compound	symmetry	method	energy above competing phases [meV/atom]	states at Fermi level [per eV per atom]
tetragonal Nb5 O16 Ru3	P4̄2₁m, no. 113	r²SCAN	25	0.21